Computed values

| Formula | Symmetry | Case | Method | Remark | Result |
|---|---|---|---|---|---|
| amorphous oxide of In and Zn in the atomic ratio 1:1 | - | O atom (bonded to 1 In and 4 Zn; 3.81 Å from the defect) at an O vacancy holding two H (charge +2; as one H on metal and a hydroxyl; the missing O was bonded to 3 In and 1 Zn; nearest metals Zn at 1.9 Å, In at 2.2 Å, In at 2.2 Å, In at 2.7 Å and Zn at 3.3 Å) | r2SCAN | not checked against measurements; a learned potential made the glass; the structure isn't a minimum in HSE06; without the cell's charged background, about 0.2 eV higher per unit of positive charge; with the core hole its sign may differ | initial-state O 1s core-level shift (CLS) from the mean O binding energy in the defect-free film -0.13 eV; initial-state O 1s core-level shift (CLS) from the same atom's binding energy in the pristine structure 0.24 eV |
| amorphous oxide with a metal composition of In:Ga:Zn = 4:2:3 | - | O atom (bonded to 1 In, 1 Ga and 2 Zn; 3.00 Å from the defect) at an O vacancy (charge +2; the missing O was bonded to 1 In, 1 Ga and 1 Zn; nearest metals Zn at 2.0 Å, Ga at 2.5 Å, In at 2.5 Å, Zn at 3.2 Å and Ga at 3.6 Å) | r2SCAN | not checked against measurements; a learned potential made the glass; without the cell's charged background, about 0.2 eV higher per unit of positive charge; with the core hole its sign may differ | initial-state O 1s core-level shift (CLS) from the mean O binding energy in the defect-free film 0.11 eV; initial-state O 1s core-level shift (CLS) from the same atom's binding energy in the pristine structure 0.24 eV |
| MoOCl4 adsorbed on amorphous Si2N2O with 1.7 NH2, 3.4 OH and 3.4 NH per nm² | - | coverage 0.85 per nm², intact | r2SCAN+rVV10 | not checked against measurements; the gap nearly closes, so it's sensitive to the cell and method; one small patch, and a learned potential made the glass; the surface is metastable, as it has a lower form | energy of adsorption, negative when adsorption is favorable -1.14 eV |
| elementary step CH3C* + O* → CH2C* + OH* on Mo(321) | - | - | rev-vdW-DF2 | this method missed its lab check | barrier height from the separately adsorbed reactants 1.20 eV |
| SiH(NH2)⁻ + H dissociation channel of electron attachment to an isolated SiH2(NH2) molecule | - | - | CCSD(T)//ωB97X-D3(BJ) | not checked against measurements | thermochemical onset at 0 K 2.22 eV |
| isolated Cu adatom on Ta(110) with 25% Ge in the top layer | - | - | transition-state theory on r2SCAN+rVV10 | not checked against measurements; a lower site may have been missed; the clean slab's structure differs between functionals; the added element's arrangement is assumed | single-path hopping rate in the most favourable direction at 25 °C 9400 s⁻¹; single-path hopping rate in the most favourable direction at 100 °C 500000 s⁻¹; single-path hopping rate in the most favourable direction at 250 °C 4.7e+07 s⁻¹; single-path hopping rate in the most favourable direction at 400 °C 5.8e+08 s⁻¹ |
| Pt | Fm-3m | N migration by the interstitial mechanism, under 1 bar of N2, as if the solution stayed dilute and no compound formed | RPBE + harmonic transition-state theory on rescaled r2SCAN geometries and vibrations | the same calculation in r2SCAN missed its lab check on diffusivities; run without spin, though r2SCAN would give the crystal moments | common logarithm of the permeability coefficient in atoms per metre per second at 100 °C -34.3; common logarithm of the permeability coefficient in atoms per metre per second at 400 °C -10.9; common logarithm of the permeability coefficient in atoms per metre per second at 800 °C 0.0 |
| amorphous oxide with a metal composition of In:Ga:Zn = 3:1:1 | - | H atom (neighbours Ga at 1.59 Å (which has 3 O), In at 2.17 Å (5 O); nearest O at 2.72 and 2.76 Å) at an O vacancy holding one H (charge +1; as H on metal; the missing O was bonded to 2 In, 1 Ga and 1 Zn; nearest metals Ga at 1.9 Å, In at 2.4 Å, In at 2.5 Å, Zn at 2.6 Å and In at 3.4 Å) | HSE06 on r2SCAN geometries | such values missed their lab check, which had only other elements; a learned potential made the glass | electric quadrupole coupling constant C_Q of the ²H nucleus 0.084 MHz; ηQ 0.04 |
| interstitial O in amorphous In-Zn oxide (In:Zn = 1:2) | - | at a site where it rests at charge 0 as a peroxide ion, with O bonded to In at 2.18 Å, In at 2.23 Å, In at 2.32 Å, and O bonded to Zn at 2.02 Å, Zn at 2.05 Å, Zn at 2.27 Å | r2SCAN | a learned potential made the glass; not checked against measurements, and a related check on crystals missed; one site in one model; includes a lasting rearrangement of the glass | (0/-2) charge transition level above the VBM 0.36 eV |
| amorphous oxide with a metal composition of In:Ga:Zn = 10:1:1 | - | In atom (bonded to 6 O; 3.17 Å from the defect) at interstitial H (charge -1; as H on metal; nearest metals In at 1.8 Å, In at 1.8 Å, In at 3.2 Å, In at 3.3 Å and In at 3.5 Å) | HSE06 on r2SCAN geometries | such values missed their lab check, which had only other elements; a learned potential made the glass; usually not the lowest form at this charge; includes a lasting rearrangement of the glass; the sign means little, as η is near 1 | ¹¹⁵In quadrupolar coupling constant C_Q -119 MHz |
| adsorbate-free CoSi2(111) cut to expose an intact Si-Co-Si sandwich layer | - | surface Si atom (bonded to 3 Co and 2 Si, and to Cl of the adsorbate; level with the adsorbate-free surface's top heavy atom) beside reacted InCl3 (split into Cl2In (on Co and Si) and Cl (on Co and Si)), 0.91 nm⁻² coverage | RPBE ΔSCF on r2SCAN+rVV10 geometries | its lab check passed, but had no case like this; other products may be lower | binding energy Eb of the silicon 2p3/2 level with respect to the Fermi energy after calibration to one experimental line 99.73 eV; Si 2p3/2 core-level shift with respect to the substrate line 0.24 eV |
| a Si dangling bond (backed by two Si and one O) near the interface of HfSiO4 on Si(001) | - | 0.7 Å into the Si from interface 1, the upper (001) face of Si against HfSiO4 | HSE06 | one site in one model; shallow levels aren't counted | stable defect charge at EF − EV = 0, with EV that of Si 1 e; stable charge state at the Si CBM -1 e |
| beta-Si3N4 | P63/m | O on N's site next to P on Si's site, charge +1, spin 1/2, on the N site with 3 Si at a mean 1.73 Å, about Cs symmetry, nucleus: Si with 4 N at 1.70 to 1.78 Å, 2.89 Å from the atom with the most spin, mean of 2 alike | r2SCAN on HSE06 geometries | this charge is never the stable one; the isotropic part lacks core polarization | ²⁹Si Fermi contact term 3.63 MHz; anisotropic ²⁹Si hyperfine constant b (A∥ = a + 2b) -0.49 MHz |
| the reaction CH3C(CH3)O* → CH3C(CH2)O* + H* on Ru(0001) | - | - | rev-vdW-DF2 | this method missed its lab check | reaction barrier measured from the adsorbed reactant 0.32 eV; transition-state level on the energy profile, with the gas-phase reactant as zero -0.77 eV |
| clean AlN(10-10) slab | - | surface Al atom (bonded to 3 N, and to Cl of the adsorbate; level with the adsorbate-free surface's top heavy atom; Al-N 1.84 to 1.92 Å, Al-adsorbate Cl 2.28 Å; one of 2 alike) beside intact adsorbed ZrCl4, 1.08 nm⁻² coverage | HSE06 ΔSCF on r2SCAN+rVV10 geometries | its lab check passed, but had no case like this | Al 2p3/2 core-level shift with respect to the substrate line 1.29 eV |
| zinc–silver neutral-atom pair in isolation | - | lowest-energy state found, ratio of the interatomic potential to the unscreened nuclear repulsion | scalar-relativistic r2SCAN | not checked against measurements | V(r)/[Z₁Z₂e²/(4πε₀r)] at a separation of 1.3 Å 0.00254; V(r)/[Z₁Z₂e²/(4πε₀r)] at a separation of 1.4 Å 0.00172; V(r)/[Z₁Z₂e²/(4πε₀r)] at a separation of 1.5 Å 0.00114; V(r)/[Z₁Z₂e²/(4πε₀r)] at a separation of 1.6 Å 0.000745; V(r)/[Z₁Z₂e²/(4πε₀r)] at a separation of 1.8 Å 0.000278; V(r)/[Z₁Z₂e²/(4πε₀r)] at a separation of 2 Å 5.82e-05 |
| gas-phase electron-impact dissociative ionization e + CHF2CF2CH2F → CH2FCF2⁺ + CHF2 + 2e | - | parent molecule: 1,1,2,2,3-pentafluoropropane | CCSD(T)//ωB97X-D3(BJ) | - | thermochemical onset at 0 K 12.34 eV |
| α-Al2O3 | R-3c | C on Al's site next to Ge on Al's site, charge +2, C3 symmetry, local vibrational mode: the highest of 2, 2-fold degenerate | PBEsol at r2SCAN's lattice | its lab check passed, but had no case like this | vibrational frequency in the harmonic approximation 1391 1/cm |
| clean amorphous InGaZnO4 | - | surface Zn atom (bonded to 3 O, and to O of the adsorbate; 1.6 Å below the adsorbate-free surface's top heavy atom) beside intact adsorbed acetic acid, 0.86 nm⁻² coverage | HSE06 ΔSCF on r2SCAN+rVV10 geometries | its lab check passed, but had no case like this; one small patch, and a learned potential made the glass; at best metastable, as a reacted form is lower | Zn 2p3/2 core-level shift with respect to the substrate line 0.26 eV |
| monoclinic HfO2 | P21/c | Ru on Hf's site | DD-RSH-CAM | the carriers may be the host's own; a charge may not be stable; a further charge may be stable | maximum stable charge state, q_max 3 e |
| Sr-doped tetragonal (P42/nmc) ZrO2 with Sr on 3.12% of cation sites and compensating vacancies on 1.56% of O sites | - | in-plane cell vectors of the polar phase's (001) plane scaled by -3% biaxial strain, own orientation of lowest energy, one special quasi-random Zr31SrO63 cell | r2SCAN | not checked against measurements | calculated bandgap energy (counting any defect levels) 4.33 eV |
| Si–Si scission by HF2⁻(aq) at Si(OH)-Si in a Si(111) cluster model (corner site, H-terminated Si10 cage) | - | 1 M etchant, 3 more waters treated explicitly, associative channel | LC-ωPBE-D3(BJ)/SMD//B3LYP-D4 | this method missed its lab check | Gibbs free energy barrier at 25 °C (largest rise from the reactants or any preceding minimum) 92.0 kJ/mol; log10(k_Eyring/s⁻¹) per bond at 25 °C with 1 mol/L etchant -3.3 |
| amorphous In-Ga-Zn oxide (In:Ga:Zn = 5:1:6) | - | H atom (neighbours Zn at 1.67 Å (which has 3 O), Zn at 1.73 Å (4 O); nearest O at 2.38 and 2.52 Å) with the most spin in its sphere at interstitial H (charge 0; as H on metal; nearest metals Zn at 1.7 Å, Zn at 1.7 Å, In at 3.0 Å, Ga at 3.3 Å and Zn at 3.7 Å) | LAK on r2SCAN geometries | a learned potential made the glass; the structure isn't a minimum in HSE06; this form is never the stable one in HSE06 | Ns↑ − Ns↓ in the atom's PAW sphere 0.136 electrons |
| isolated ruthenium adatom on a two-layer pseudomorphic ruthenium film on the (111) surface of copper | - | - | RPBE | not checked against measurements; the adatom is partly embedded, or the surface buckles under it; probably depends on the cell's size; functionals disagree on its spin; the added element's arrangement is assumed | lowest hopping diffusion barrier 1.345 eV |
| Ir | Fm-3m | randomly placed interstitial O atoms, 12.0 per 100 lattice sites | LDA on PBEsol geometries | - | electronic density of states at the Fermi energy, N(EF) 0.95 states/(eV atom) |
| amorphous SiO2 surface bearing 4.1 Si-CH3 groups per square nanometer | - | etch step (*O)3Si(CH3) + HF(g) + HF(g) → (*O)2SiF(CH3) + *OH + HF(g) (HF breaking the Si-O back bond, with a second HF as the proton's relay), Si site with initial Si-O bond lengths of 1.61, 1.64 and 1.66 Å and Si-C of 1.84 Å, cleavage of the 1.66 Å bond, 1.45 nm² surface cell | HSE06-D3(BJ)//r2SCAN+rVV10 | not checked against measurements; may include the release of crowding strain; one patch of a glass that a learned potential made; one site of one small amorphous model | energy of the separated products relative to the separated reactants -1.58 eV; E(adsorbed products) − E(separated reactants) -1.92 eV |
| reaction Ni(iPr-dad)* → Ni* + iPr-dad* on Ni(111) | - | iPr-dad: 1,4-diisopropyl-1,4-diazabutadiene | harmonic transition-state theory on RPBE//rev-vdW-DF2 | - | log10 of the forward rate constant in s⁻¹ at 200 °C 3.4; log10 of the forward rate constant in s⁻¹ at 300 °C 5.0; log10 of the forward rate constant in s⁻¹ at 400 °C 6.2; log10(k_rev/s⁻¹) at 300 °C, per site at unit coverages 9.5 |
| the gas-phase dissociation InMe2(iBu) → InMe2 + iBu | - | - | PBE0-D3(BJ)//ωB97X-D3(BJ) | not checked against measurements | BDE at 0 K 2.45 eV |
| CoSi | P2_13, no. 198 | randomly distributed substitutional Co on Si sites, 12% Si-site defects, equivalent to 6.2 in every 100 lattice sites, spins initialized ferromagnetically | LDA on PBEsol geometries | - | average magnitude of the atomic magnetic moments 0.14 Bohr magnetons; largest absolute magnetic moment on any atom 1.47 Bohr magnetons |
| gas-phase reaction GeMe3(OEt) → GeMe2(OEt) + Me | - | - | a collision-limit estimate on ωB97M-V//PBE0-D3(BJ) | not checked against measurements | upper bound on log10(k∞/s⁻¹) at 200 °C -18.1; upper bound on log10(k∞/s⁻¹) at 300 °C -11.6; upper bound on log10(k∞/s⁻¹) at 400 °C -7.1 |
| C | Fd-3m, no. 227 | Na_{C} center, neutral charge state, spin magnetic moment 3 μB | r2SCAN | rough, as a distortion around the defect is nearly unstable | longitudinal force constant ΦL(Na–C) for the 4 C atoms nearest to Na 19.0 eV/Å² |
| NaCl-type AlN with 25% Ca and 25% Ti substitution on the cation sublattice | - | zero external stress, random alloy modelled by one Al24Ca12Ti12N48 SQS | r2SCAN+rVV10 | - | cell volume per cation 20.35 Å3 |